Calculated properties

[PBE] monoclinic lanthanum tantalate: ΔHf = -3.3 eV atom⁻¹
[r2SCAN+rVV10] Mo2WNbS8 [No. 25] (remark: doubtful: it includes the strain energy of another functional's geometry): ΔHf = -1.1 eV atom⁻¹